Calculated properties

Ca$_2$Ag$_2$ZnNi$_7$ (space group Pm) by MACE-MPA-0 (machine-learned potential) => lowest zone-center optical phonon frequency (negative if imaginary) 81.24 cm-1
Ge3Pb5 (space group Fmm2) by PET-MAD-S 1.6 (machine-learned potential) => lowest zone-center optical phonon frequency (negative if imaginary) 28.19 cm-1
CsZnP (space group P$\bar{6}$m2) by PET-MAD-S 1.6 (machine-learned potential) => lowest zone-center optical phonon frequency (negative if imaginary) 70.76 cm-1
Cd$_3$MgS$_2$Se$_2$ (space group R$\bar{3}$m) by MACE-MPA-0 (machine-learned potential) => lowest zone-center optical phonon frequency (negative if imaginary) 49.76 cm-1
SrCuSeF (space group P4/nmm) by GGA-PBEsol => lowest zone-center optical phonon frequency (negative if imaginary) 49.54 cm-1
WPd$_2$Au (space group R$\bar{3}$m) by HSE => lowest zone-center optical phonon frequency (negative if imaginary) 48.30 cm-1
SnPtO4 (space group P2/m) by SevenNet-l3i5 (machine-learned potential) (remark: doubtful) => lowest zone-center optical phonon frequency (negative if imaginary) 74.92 cm-1
Mn2Fe5Co (space group P3m1) by MEAM (force field) => lowest zone-center optical phonon frequency (negative if imaginary) 41.26 cm-1
TiMoPd$_4$ (space group C2/m) by MACE-MPA-0 (machine-learned potential) => lowest zone-center optical phonon frequency (negative if imaginary) 82.03 cm-1
Hf$_2$IrSi$_2$ (space group P4/mbm) by GGA-PBEsol => lowest zone-center optical phonon frequency (negative if imaginary) 88.83 cm-1
MnFe4Ni15 (space group P4/mmm) by MEAM (force field) => lowest zone-center optical phonon frequency (negative if imaginary) 64.63 cm-1
Pt$_2$PdMn$_3$ (space group P3m1) by GGA-PBEsol (remark: not the ground state) => lowest zone-center optical phonon frequency (negative if imaginary) 49.80 cm-1
Hf$_4$B$_2$GeZn (space group P$\bar{6}$m2) by PET-MAD-S 1.6 (machine-learned potential) => lowest zone-center optical phonon frequency (negative if imaginary) 49.50 cm-1
C$_7$H$_5$IO$_2$ (space group P2$_1$), under 1.5 GPa by rVV10 => lowest zone-center optical phonon frequency (negative if imaginary) 34.93 cm-1
NbS$_2$ (niobium disulphide), free-standing 2D crystal, uniaxial ΔL/L$_0$ = +1% along the in-plane direction orthogonal to a shortest lattice vector by r²SCAN => lowest zone-center optical phonon frequency (negative if imaginary) 195.3 cm-1
WTiPt$_2$ (space group Cmmm) by GGA-PBEsol => lowest zone-center optical phonon frequency (negative if imaginary) 93.80 cm-1
Ag$_2$CuAl$_6$ (space group Immm) by GGA-PBEsol => lowest zone-center optical phonon frequency (negative if imaginary) 93.21 cm-1
KSrGeO$_3$F (space group P$\bar{6}$m2) by GGA-PBEsol => lowest zone-center optical phonon frequency (negative if imaginary) -151.2 cm-1, ⟨ε$_∞$⟩ 2.649, mean long-wavelength refractive index 1.628
Ta$_2$Cd (space group I4/mmm) by PET-OMat-S (machine-learned potential) => lowest zone-center optical phonon frequency (negative if imaginary) 140.3 cm-1
PbLa$_2$ZrO$_6$ (space group R32) by SevenNet-0 (machine-learned potential) => lowest zone-center optical phonon frequency (negative if imaginary) -225.8 cm-1
Mg$_2$Ta$_2$O$_7$ (space group Fd$\bar{3}$m) by MACE-MPA-0 (machine-learned potential) => lowest zone-center optical phonon frequency (negative if imaginary) -119.5 cm-1
CoAu$_6$In$_2$ (space group C2/m) by SevenNet-l3i5 (machine-learned potential) (remark: doubtful: it relaxed to a cell whose proportions differ from the given one's by over 8%) => lowest zone-center optical phonon frequency (negative if imaginary) 29.94 cm-1
TaRuFeTl (space group F-43m) by HSE => lowest zone-center optical phonon frequency (negative if imaginary) 136.1 cm-1
cubic antiperovskite Sr3SiO (space group Pm-3m) by MACE-MPA-0 (machine-learned potential) => lowest zone-center optical phonon frequency (negative if imaginary) 61.00 cm-1